{"compound": "gas-phase reaction Zn(nacnac)2 → Zn(nacnac) + nacnac", "system": "nacnac: N,N'-dimethyl-2,4-pentanediiminato", "method": "ωB97M(2)//PBE0-D3(BJ)", "remark": "not checked against measurements", "reaction enthalpy for bond cleavage at 298 K [kJ/mol]": 411.9}